At the Boltzmann equation in r2SCAN+U level, BaCo2O4 (P2_1/m) (temperature: 300) shows a mean lattice thermal conductivity at 300 K by the Boltzmann equation in r2SCAN+U of 26.71 W/(m K) and a share of the lattice thermal conductivity that is tunnelling between modes at 300 K by the Boltzmann equation in r2SCAN+U of 1 %.

At the Boltzmann equation in r2SCAN+U level, KNi2CoO6 (P-31m) (temperature: 300) shows a mean lattice thermal conductivity at 300 K by the Boltzmann equation in r2SCAN+U of 34.94 W/(m K) and a share of the lattice thermal conductivity that is tunnelling between modes at 300 K by the Boltzmann equation in r2SCAN+U of 3 %.